First-principles data

Br_Ir in IrAl(110) (Al/Ir-terminated, site depth 4.4 Å) | rev-vdW-DF2 | height of Br relative to the top atomic plane of the clean surface: -4.16 Å | Br off-centering distance: 0.27 Å | distance from the bromine atom to its nearest aluminum neighbor: 2.67 Å | distance from the bromine atom to its nearest iridium neighbor: 2.85 Å | net Bader charge of Br: -0.77 e | largest host-lattice atomic displacement u_max: 0.24 Å
Br in place of one Si atom 2.7 Å below the Si-terminated hexagonal MoSi2(10-11) surface | rev-vdW-DF2 (remark: metastable, as a structure with a displaced host atom lies lower) | height of Br relative to the top atomic plane of the clean surface: -2.49 Å | Br off-centering distance: 0.24 Å | distance from the bromine atom to its nearest molybdenum neighbor: 2.53 Å | distance from the bromine atom to its nearest silicon neighbor: 2.80 Å | net Bader charge of Br: -0.52 e | largest host-lattice atomic displacement u_max: 0.62 Å
single Br_Al defect in the first atomic layer of NiAl(110) (Al/Ni termination), Br shifts off the site during geometry optimization | rev-vdW-DF2 (remark: metastable, as the impurity lies lower away from the site) | height of Br relative to the top atomic plane of the clean surface: 1.75 Å | Br off-centering distance: 2.30 Å | distance from the bromine atom to its nearest nickel neighbor: 2.41 Å | distance from the bromine atom to its nearest aluminum neighbor: 2.49 Å | net Bader charge of Br: -0.59 e | largest host-lattice atomic displacement u_max: 0.14 Å
substitutional Br on the Rh site 0.5 Å below the Si-terminated (011) surface of MnP-type RhSi, shortest axis b, longest axis c, bromine relaxes out of the lattice site | rev-vdW-DF2 (remark: metastable, as the impurity lies lower away from the site) | height of Br relative to the top atomic plane of the clean surface: 1.34 Å | Br off-centering distance: 2.20 Å | distance from the bromine atom to its nearest silicon neighbor: 2.59 Å | distance from the bromine atom to its nearest rhodium neighbor: 2.69 Å | net Bader charge of Br: -0.45 e | largest host-lattice atomic displacement u_max: 0.35 Å
Si-terminated (112) slab of tetragonal WSi2 with Br substituted at one Si site 0.5 Å below the surface, Br shifts off the site during geometry optimization | rev-vdW-DF2 | height of Br relative to the top atomic plane of the clean surface: 0.99 Å | Br off-centering distance: 1.88 Å | distance from the bromine atom to its nearest silicon neighbor: 2.42 Å | distance from the bromine atom to its nearest tungsten neighbor: 2.71 Å | net Bader charge of Br: -0.54 e | largest host-lattice atomic displacement u_max: 0.51 Å